At the HSE06 level, Sr3CaMn2FeO10 (space group I4mm, no. 107) shows a computed bandgap Eg for a single spin orientation of 1.91 eV.

According to r2SCAN, Ni2AgSn4 (space group R-3m, no. 166) has an atomic volume of 20 Å3/atom.